Simulation summary

At the RPBE//r²SCAN+rVV10 level, the etch step (*N)2SiF2 + HF(g) + NH3(g) → (*N)SiF3 + *NH + NH3(g) (HF breaking the Si-N back bond, with NH3 as the proton's relay; once the site has reacted with 1 HF) on amorphous Si3N4 with surface concentrations [F] = 4.3 nm⁻² and [NH] = 4.3 nm⁻² (reacting Si: initial d(Si-F) = 1.58, 1.58 Å, d(Si-N) = 1.72, 1.74 Å, 1.72 Å bond broken, 1.16 nm² supercell) (remark: r2SCAN+rVV10 missed its lab check on barriers; a higher saddle may lie on the way; its edge-sharing tetrahedra may be unusually reactive; one patch of a glass that a learned potential made; one site of one small amorphous model; the surface is metastable, as it has a lower form) shows a ΔETS vs. isolated reactants of 0.40 eV and a reverse activation energy relative to the adsorbed products of 1.23 eV. According to r²SCAN+rVV10, the reaction [C2H3O2]* + HfCp2Me2 → Me* + [C2H3O2]Hf(C5H5)2Me (HfCp2Me2 = bis(cyclopentadienyl)dimethylhafnium) at a full inhibitor layer of acetic acid (bound by AcOH + OH* → C2H3O2* + H2O; 3.4 per nm²), less one molecule per cell, on a-SiO2 (4.1 OH/nm²) (in-plane cell area 1.45 nm²) (remark: not checked against measurements; from a constrained structure, not a true saddle; one patch of a glass that a learned potential made; the slab has a lower form; the true top may be higher) has a saddle-point energy relative to the isolated reactants of 1.00 eV and an Ea from the adsorbed state of 1.77 eV. At the HSE06-D3(BJ)//r²SCAN+rVV10 level, the reaction [C6H6N]* + Ru(tmm)(CO)3 → [C6H6N]Ru(tmm)(CO)2* + CO (Ru(tmm)(CO)3 = tricarbonyl(trimethylenemethane)ruthenium) at a full inhibitor layer of aniline (bound by aniline + OH* → C6H6N* + H2O; 4.5 per nm²), less one molecule per cell, on a-Al2O3 (7.2 OH/nm²) (in-plane cell area 1.11 nm²) (remark: not checked against measurements; an unconfirmed saddle; one patch of a glass that a learned potential made; the slab has a lower form) shows a saddle-point energy relative to the isolated reactants of 1.27 eV and an Ea from the adsorbed state of 1.81 eV. At the r²SCAN+rVV10 level, the reaction Si-O + H2 → Si-H + H-O of one molecule with one Si-O bond in phosphosilicate glass with one P to eight Si (modelled as Si32P4O74) (at one 1.62 Å bond picked as typical, with the attacked Si bonded to 4 O, and the leaving O to 2 Si at an angle of 148° to the bond) (remark: barely checked against measurements; the glass is a bond-switching model; probably about 0.2 eV too low, to judge by coupled cluster on molecules) shows an E(TS) − E(free molecule) − E(empty glass) of 2.75 eV and an ETS − E(lowest state of the molecule beside the bond) of 2.67 eV.